Calculated properties

NaLuCu2P2 (P-3m1) was studied in r2SCAN, where its principal component of the electric field gradient at the phosphorus site equals -0.86 ×10²¹ V/m² and its phosphorus electric field gradient (EFG) asymmetry parameter equals 0.00.